DFT (r2SCAN) predicts that Ga4TeSe5 (P1) has an energy of formation of -0.64 eV per atom.